triclinic C16H38N4O4 (No. 2) was studied in r2SCAN+rVV10, where its n(N 2p) per atom summed over filled states equals 4.2 and its VBM-referenced center of mass of the occupied N 2p partial DOS equals -4.47 eV.